Calculations on ZrTi2N3 in P-3m1, No. 164 (P-3m1 ordered phase, 17% dissimilar pairs) with GGA-PBEsol yield a density of 6.258 g/cc, a mean nearest-neighbor separation of 2.151 Å, a cell parameter a of 3.060 Å and a lattice parameter c of 14.99 Å.
With rev-vdW-DF2, we obtain for WPF in P-6m2, No. 187 a density of 8.641 g/cc, a mean nearest-neighbor separation of 2.417 Å, a cell parameter a of 2.829 Å, a lattice parameter c of 12.96 Å and an avg. 1NN shell distance (W site) of 2.554 Å.
With PBE+D3(BJ), we obtain for W4Se7Te in P3m1, No. 156 (+1% biaxial strain parallel to (0001)) a cell parameter a of 3.340 Å, a lattice parameter c of 25.72 Å, a density of 9.461 g/cc, a mean nearest-neighbor separation of 2.559 Å, a shortest W–X distance (X in the first shell) of 2.539 Å and a maximum first-shell W–neighbour separation r_max of 2.711 Å.
With LDA, we obtain for Hg3SeTe2 in P-3m1, No. 164 (remark: doubtful) a N(E) within ~0.2 eV of EF of 0.489 states/eV per atom.
Calculations on YInN2 in R-3m with TPSS yield a me* of 0.17 m0.
Calculations on TaNbFe4In2 in R-3m, No. 166 with revPBE yield a computed bandgap energy of 0.00 eV.
With SevenNet-0+D3(BJ) (machine-learned potential), we obtain for In2SeS in P-6m2, No. 187 a polycrystalline shear modulus in the Voigt-Reuss-Hill approximation of 13.90 GPa, a modulus of elasticity (Hill average) of 36.92 GPa, an elastic stiffness coefficient c11 of 71.20 GPa, an elastic stiffness coefficient c12 of 33.34 GPa, an elastic stiffness coefficient c13 of 15.73 GPa and an elastic stiffness coefficient c33 of 55.96 GPa.
Calculations on SiSn in R3m, No. 160 with GGA-PBEsol yield a me* of 0.12 m0.
With PBE0@PBE, we obtain for TaNbO5 in Cm, No. 8 ([100]–[010] shear strain: +2.25%) a computed bandgap energy of 4.75 eV.
With PET-OMat-S (machine-learned potential), we obtain for MgIn2Si2 in P4mm, No. 99 a lowest Γ-point phonon frequency excluding acoustic modes (imaginary reported as negative) of -28.10 cm^-1.
With PET-MAD-S 1.6+D3(BJ) (machine-learned potential), we obtain for B6Sb in R-3m, No. 166 a cell volume per atom of 10.1 Å³ per atom.
Calculations on antiperovskite ZnCo3C with GGA-PBE yield a N(E) within ~0.2 eV of EF of 0.756 states/eV per atom, a near-EF spin polarization of -57.60 % and a largest atomic spin magnetic moment of 0.379 μB.